{"formula": "the transition state for diffusion of H into the Mo/Si-terminated tetragonal MoSi2(110) surface", "case": "1.9 H atoms/nm², between its most stable site up to 2.15 Å deep and that 2.15 to 4.3 Å deep", "xc": "rev-vdW-DF2", "H height above the topmost atoms of the clean surface [Å]": -2.16, "r(H–nearest Si) [Å]": 1.62, "r(H–nearest Mo) [Å]": 1.71, "Bader net atomic charge Q(H) [e]": -0.71}
{"formula": "H occupying a subsurface interstitial site under ferromagnetic Co(0001)", "case": "most favorable subsurface site in the top 2.15 Å for the most weakly adsorbed atom at a coverage of 10.5 H atoms per nm² (5 per supercell), the rest left on the surface", "xc": "rev-vdW-DF2", "H height above the topmost atoms of the clean surface [Å]": -0.85, "r(H–nearest Co) [Å]": 1.70, "distance between H and its nearest H neighbour in the adsorbed layer [Å]": 3.09, "Bader net atomic charge Q(H) [e]": -0.25, "change in slab magnetic moment [μ_B]": -1.3}
{"formula": "H-doped Cu(100) (one substitutional dopant, site 1.8 Å below the surface)", "case": "H off-centre in the vacancy, vacancy formation energy included", "xc": "rev-vdW-DF2", "H height above the topmost atoms of the clean surface [Å]": 0.49, "H displacement from the ideal lattice site [Å]": 2.24, "r(H–nearest Cu) [Å]": 1.83, "Bader net atomic charge Q(H) [e]": -0.26, "maximum atomic displacement d_max in the host [Å]": 0.05}
{"formula": "TiN(100) with one Ti at 4.2 Å depth replaced by H", "case": "H off-centre in the vacancy, vacancy formation energy included", "xc": "rev-vdW-DF2", "remark": "run without spin, though it may be magnetic", "H height above the topmost atoms of the clean surface [Å]": -4.32, "H displacement from the ideal lattice site [Å]": 0.99, "r(H–nearest N) [Å]": 1.04, "Bader net atomic charge Q(H) [e]": 0.48, "maximum atomic displacement d_max in the host [Å]": 0.09}
{"formula": "H_Ni defect at a site 3.4 Å under the (100) surface of ferromagnetically ordered Ni", "case": "H off-centre in the vacancy, vacancy formation energy included", "xc": "rev-vdW-DF2", "H height above the topmost atoms of the clean surface [Å]": -4.09, "H displacement from the ideal lattice site [Å]": 1.12, "r(H–nearest Ni) [Å]": 1.67, "Bader net atomic charge Q(H) [e]": -0.13, "change in slab magnetic moment [μ_B]": -1.2, "maximum atomic displacement d_max in the host [Å]": 0.05}
{"formula": "subsurface hydrogen occupying an interstitial position in Sc-terminated ScSi(010)", "case": "axes c < a < b, the most weakly bound atom of an adsorbed layer of 10.3 H atoms/nm² (6 per cell), with the others left on the surface, most stable site 2.15 to 4.3 Å deep", "xc": "rev-vdW-DF2", "H height above the topmost atoms of the clean surface [Å]": -3.62, "r(H–nearest Sc) [Å]": 2.11, "r(H–nearest Si) [Å]": 2.46, "distance between H and its nearest H neighbour in the adsorbed layer [Å]": 5.07, "Bader net atomic charge Q(H) [e]": -0.58}